Computed values

Calculations on a tetragonal copper manganese selenide Cu₄MnSe₄(0 0 1) slab (I-42m) (thickness t = 5.6 Å) with DFT-r2SCAN yield a total magnetic moment per atom of 0.33 μB/atom.
With rMS-RPBEl, we obtain for a tetragonal Rh-Co-Ni compound RhCo₂Ni(1 1 0) slab (P4mm) (thickness t = 3.6 Å) a total magnetic moment per atom of 1.52 μB/atom.